Simulation summary

hcp Ni (0001) [P63/mmc, #194], 4.0 Å thick film; vdW-DF-C09 (remark: doubtful: it includes the strain energy of another functional's geometry); E_surf: 2.8 J m⁻² [lab value: Ni (Fm-3m): mean surface energy = 1.82 J/m²]
Mo2W3 (1 1 0) [C2/m, #12], 12.6 Å thick film; DFT (PBE) (remark: doubtful: it includes the strain energy of another functional's geometry); E_surf: 3.3 J m⁻²
NiPtSi2 (0 1 0) [Pmc21, #26], 5.9 Å thick film; DFT (r2SCAN) (remark: doubtful: it includes the strain energy of another functional's geometry); E_surf: 2.2 J m⁻²
SnPb4Se5 (11-20) [R-3m, #166], 4.3 Å thick film; DFT (PBEsol); E_surf: 0.3 J m⁻²
Pb2TeS (1 1 0) [P4/mmm, #123], 6.3 Å thick film; TPSS (remark: doubtful: it includes the strain energy of another functional's geometry); E_surf: 0.1 J m⁻²
columbite TiO2 (0 0 1), 9.9 Å thick film; MACE-MPA-0 (machine-learned potential); E_surf: 0.8 J m⁻² [lab value: TiO2 (rutile, P42/mnm): mean surface energy = 2.2 J/m² (anhydrous surface)]
InScO3 (0001) [R-3, #148], 4.8 Å thick film; SevenNet-l3i5+D3(BJ) (machine-learned potential); E_surf: 1.4 J m⁻²
γ-MoC (11-20), 4.3 Å thick film; DFT (PBE) (remark: doubtful: it includes the strain energy of another functional's geometry); E_surf: 3.6 J m⁻²
InAlP2 [Pmc21], (110) surface, 10.4 Å film; DFT (PBEsol); E_surf: 0.7 J m⁻²
GaIn4P5 (1 0 0) [Imm2, #44], 4.1 Å thick film; DFT (r2SCAN) (remark: doubtful: it includes the strain energy of another functional's geometry); E_surf: 0.6 J m⁻²
NiSi (0 0 1) [Pmmn, #59], 9.4 Å thick film; DFT (r2SCAN) (remark: doubtful: it includes the strain energy of another functional's geometry); E_surf: 2.0 J m⁻²
galena (PbS) [Fm-3m], (110) surface, 4.2 Å film; DFT (PBEsol) (remark: doubtful: it includes the strain energy of another functional's geometry); E_surf: 0.3 J m⁻²